DFT results

* α-cristobalite SiO2(101) slab with single (Q3) silanols at a coverage of 4.9 nm⁻², Ta atom (in C10H29N4Ta; bonded to 4 N, and to O of the surface) of reacted Ta(NtBu)(NMe2)3 (turned into C10H29N4Ta (with H2 from the slab, on O)), surface coverage 0.61 nm⁻²: r2SCAN on r2SCAN+rVV10 geometries (remark: other products may be lower) Bader charge on Ta in the ground state 2.51 e, q_Bader(Ta) with the core hole (hole charge included) 2.31 e, number of electrons gained by the adsorbate on core-hole formation from Bader analysis, which overestimates the charge transfer 0.21
* β-Si3N4(0001) with 6.0 NH2 and 6.0 NH per nm², reaction N-H* + SiH2(NEt2)2 → N-SiH2(NEt2)* + HNEt2 (first ligand exchange), 1.50 nm² cell: r2SCAN+rVV10 (remark: not checked against measurements) reactant adsorption energy (negative if bound) -0.66 eV, reaction energy ΔE, separated reactants → separated products -0.46 eV, reaction energy for the lowest-energy site found, between separated reactants and separated products -0.53 eV, E(adsorbed products) − E(separated reactants), before desorption -0.80 eV, energy of desorption of the gaseous product 0.33 eV
* transition state of the gas-phase reaction Al(CH3CH(CH3)O)(CH3)2 + Si(OH)3(Si(OH)3) → Al(Si(OH)3)(CH3)2 + Si(OH)3(OCH(CH3)2), singlet path, step 1 of 2; second reactant: a molecular model of an oxygen vacancy, which is an Si-Si bond; surface modeled: silica: ωB97X-D3(BJ) (remark: another of the model's groups binds in the highest saddle, which may lie too low) length of the Al–O bond that is cleaved in the reaction 1.92 angstrom, Mayer bond order (MBO) of the Al–O bond cleaved during the reaction 0.50, scissile Si–Si bond distance 2.97 angstrom, Mayer BO for the Si-Si bond that undergoes cleavage 0.38, Al–Si separation for the bond created by the reaction 3.18 angstrom, Mayer bond order of the Al–Si bond formed in the reaction 0.06
* clean Ru(0001) surface, Si atom (in C3H9Si; bonded to 3 C, and to 3 Ru of the surface) of reacted SiHMe3 (split into C3H9Si (on Ru) and H (on Ru)), surface coverage 0.99 nm⁻²: RPBE ΔSCF on r2SCAN+rVV10 geometries (remark: its lab check passed, but had no case like this; other products may be lower) Fermi-referenced Si 2p3/2 XPS binding energy calibrated to a single measured peak 99.67 eV